First-principles data

DFT (PBE) run on CoNiO2 (R-3m), -2.4% biaxial strain in the (0001) plane finished: mean atomic volume = 9 Å^3/atom